{"compound": "In3P2As", "space_group": "P3m1", "method": "DFT (r2SCAN)", "formation energy from the elements [eV atom⁻¹]": -0.38}
{"compound": "GdOF", "space_group": "Fddd", "method": "PBE+U", "V/N [Å^3/atom]": 15.6}
{"compound": "CoMoTi", "space_group": "Ima2", "system": "ε_biax = +1.2% in the (100) plane", "method": "PET-OMat-S (machine-learned potential)", "E(ε) − E(0) [meV/atom]": 3.887, "average in-plane stress (tensile positive) [GPa]": 3.639}
{"compound": "ordered In₀.₅Ga₀.₅Se₀.₂₅Te₀.₇₅", "space_group": "Pmm2", "method": "DFT (r2SCAN)", "density of states N(E) averaged over approximately EF ± 0.2 eV [states/eV per atom]": 0.394}
{"compound": "InLi", "space_group": "Pm3̄m", "method": "DFT (PBEsol)", "K0 [GPa]": 36, "experiment": "bulk modulus = 46 GPa (β-brass type, high-pressure phase, zero-pressure value from fit)"}
{"compound": "NbYSe₆", "system": "sheet", "method": "DFT (r2SCAN)", "density of states N(E) averaged over approximately EF ± 0.2 eV [states/eV per atom]": 0.236}
{"compound": "rutile TiO2", "space_group": "P42/mnm", "system": "+1.5% shear strain between [100] and [001]", "method": "GW (G₀W₀@PBE)", "calculated min. direct gap [eV]": 3.128, "experiment": "unstrained TiO2 (rutile, P42/mnm): smallest direct gap = 3.2 eV"}
{"compound": "t-HfO₂", "method": "mBJ", "calculated VBM–CBM gap [eV]": 6.26, "experiment": "HfO2 (phase not stated): band gap = 5.6 eV (approximate, gate dielectric)"}